First-principles data

In (I4/mmm), body-centred tetragonal structure, in shear on (011) along [11-1], other stresses relaxed / DFT-r2SCAN (remark: in r2SCAN the structure is unstable, or nearly so, even before it's strained) / shortest In-In distance (among the unstrained crystal's neighbours, at the highest stress) 3.27 Å / longest In-In distance (among the unstrained crystal's neighbours, at the highest stress) 3.38 Å